When the (010) surface plane of beryllium mercury zinc telluride BeHgZnTe3 (Imm2) (thickness t = 8.5 Å) is calculated with LDA, the electron affinity is 3.91 eV.
We ran PBEsol on a sheet of ordered InSe0.75S0.25 (remark: doubtful) and found that its electron affinity is 4.32 eV.
When a sheet of SnAt2 (P63mc) (2 layers) is calculated with r2SCAN, the electron affinity is 3.80 eV.
We ran PBEsol on the (100) surface plane of NNbO3Zr (P21) (thickness t = 5.0 Å) and found that its electron affinity is 4.70 eV.